Computed values

Formula & Theory & Remark & Result \\
\hline
dissociation of adsorbed Ti(C$_2$H$_4$)Br$_3$ into adsorbed TiBr$_3$ and C$_2$H$_4$ on the Al-terminated Al$_3$Ti(110) surface & rev-vdW-DF2 & - & length of the breaking Ti-C bond in the transition state 3.83 Å; ν$_{imag}$ of the transition state (magnitude, slab frozen) 62 cm⁻¹; net Bader charge of the adsorbate at the transition state -2.19 e; zero-point energy contribution to the forward activation barrier -0.02 eV \\
bond scission of adsorbed Ti(CH$_3$)Cl$_3$ that gives TiCl$_3$* and CH$_3$* on Si-terminated C54-type TiSi$_2$(111) & rev-vdW-DF2 & the surface itself rearranges & length of the breaking Ti-C bond in the transition state 3.06 Å; ν$_{imag}$ of the transition state (magnitude, slab frozen) 98 cm⁻¹; net Bader charge of the adsorbate at the transition state -0.97 e; zero-point energy contribution to the forward activation barrier -0.01 eV \\
Ti(C$_2$H$_5$)Br$_3$* → TiBr$_3$* + C$_2$H$_5$* on the Al-terminated γ-TiAl (110) surface & rev-vdW-DF2 & - & length of the breaking Ti-C bond in the transition state 3.95 Å; ν$_{imag}$ of the transition state (magnitude, slab frozen) 92 cm⁻¹; net Bader charge of the adsorbate at the transition state -1.69 e; zero-point energy contribution to the forward activation barrier -0.04 eV \\
reaction Ti(Cp)* + H* → Ti* + CpH* on N/Ti-terminated TiN(100) & rev-vdW-DF2 & - & length of the breaking Ti-C bond in the transition state 3.08 Å; C···H distance in the TS geometry (bond making) 1.16 Å; ν$_{imag}$ of the transition state (magnitude, slab frozen) 103 cm⁻¹; net Bader charge of the adsorbate at the transition state 0.25 e; zero-point energy contribution to the forward activation barrier 0.04 eV \\